[r²SCAN ΔSCF on r²SCAN+rVV10 geometries] Si(100)-(2×1), with one F on each dimer atom, surface Si atom (bonded to 3 Si, and to Cl of the adsorbate; 1.5 Å below the adsorbate-free surface's top heavy atom) beside reacted HfCl4 (split into Cl3FHf (with F from the slab, on F) and Cl (on Si)), coverage 0.85 per nm² (remark: its lab check passed, but had no case like this; other products may be lower): E_B(Si 2p3/2) (adsorbate-free surface E_vac = 0, calibrated to one experimental line) = 106.36 eV, Si 2p3/2 binding energy shift relative to the substrate peak = 0.81 eV, Si 2p3/2 initial-state shift vs. the substrate line = 0.55 eV, final-state component of the Si 2p3/2 CLS (referenced to the substrate line) = 0.26 eV
[r²SCAN ΔSCF on r²SCAN+rVV10 geometries] SiO₂ (amorphous, 4.1 surface OH per nm²), Si atom (in C4H11OSi; bonded to O and 2 C, and to O of the surface) of the adsorbed product of the step O-H* + SiMe3(OEt) → O-SiMe2(OEt)* + CH4, coverage 0.69 per nm² (remark: its lab check passed, but had no case like this; one small patch, and a learned potential made the glass; the surface is metastable, as it has a lower form; the product may have lower forms): E_B(Si 2p3/2) (adsorbate-free surface E_vac = 0, calibrated to one experimental line) = 107.28 eV, Si 2p3/2 binding energy shift relative to the substrate peak = -1.58 eV, Si 2p3/2 initial-state shift vs. the substrate line = -1.53 eV, final-state component of the Si 2p3/2 CLS (referenced to the substrate line) = -0.05 eV